Calculated properties

Task: estimate the TASK on r²SCAN+rVV10 geometries result for 2H-MoTe2 (P63/mmc) with Ta on 12.5% of the Mo sites (1.6×10²¹ cm⁻³) (bulk layered crystal, periodic array of neutral dopants, at the undoped r2SCAN+rVV10 lattice, no spin-orbit coupling) (remark: not checked against measurements; the band is ill-defined at some k-points; the mass is rough, as the band is strongly mixed).
Answer: band velocity at the Fermi surface normalized to the undoped band's (corrected for the dopant array's band folding) 0.95

Task: estimate the r²SCAN result for a 3C-SiC crystal (F-43m) with 1.8×10²¹ indium atoms per cubic centimeter incorporated on 3.7% of its carbon sites (periodic array of neutral dopants, at the undoped r2SCAN lattice, no spin-orbit coupling) (remark: not checked against measurements).
Answer: band velocity relative to the undoped band's (corrected for the array's band folding, valence band, at the level that one hole per dopant would reach) 0.72, fraction of spectral weight preserved in the unfolded valence band at the energy that one hole per impurity atom would reach 68 %, share of the band on In (valence band, at the level that one hole per dopant would reach) 1.8 % and share of the band on the replaced atom before doping (valence band, at the level that one hole per dopant would reach) 2.7 %

Q: What does TASK on r²SCAN geometries give for germanium (space group Fd-3m) substitutionally doped with carbon to 8.1×10²⁰ atoms/cm³ (1.85 atomic percent) (periodic array of neutral dopants, at the undoped r2SCAN lattice, no spin-orbit coupling, conduction band edge taken at L) (remark: not checked against measurements; the doped cell is a semimetal)?
A: The relative conduction band velocity at E_F assuming one electron per dopant (doped over undoped, with the dopant-array band-folding correction) is 0.90, the spectral weight of the unfolded conduction band at the hypothetical E_F for n = N_dopant is 72 %, the C character of the conduction band at the Fermi level corresponding to one electron per dopant is 5.4 % and the pre-doping CB weight on the replaced atom at E_F for 1 e⁻ per dopant is 1.9 %.

Q: What does r²SCAN give for SnO2 (P42/mnm) heavily doped with P to 1.1×10²¹ cm⁻³ (4.17% substitution of Sn) (periodic array of neutral dopants, at the undoped r2SCAN lattice, no spin-orbit coupling) (remark: not checked against measurements)?
A: The band velocity at the Fermi surface normalized to the undoped band's (corrected for the dopant array's band folding) is 1, the spectral weight of the unfolded band at the Fermi surface is 95 %, the fraction of the band's weight on phosphorus at the Fermi surface is 2.6 % and the pre-doping band weight on the replaced atom at E_F is 2.2 %.